DFT results

* the reaction PH3* → PH2* + H* on Si-terminated NiSi2(111): optB88-vdW//rev-vdW-DF2 (remark: the same calculation in rev-vdW-DF2 missed its lab check) activation barrier relative to the adsorbed reactant 0.35 eV, transition-state energy referenced to the vapor-phase reactant -0.03 eV
* monoclinic ZrO₂, space group P21/c, doped with strontium (6.25% of cation sites) and containing 3.12% compensating oxygen vacancies, epitaxially strained to the (111) plane of the polar phase at +2% biaxial strain, in its own lowest-energy orientation, single Zr₃₀Sr₂O₆₂ SQS: r2SCAN+rVV10 ECN of Sr 5.8, mean bond length around Sr 2.414 Å, ECN of Zr 6.5, mean bond length around Zr 2.135 Å, ECN of O 3.3, mean bond length around O 2.137 Å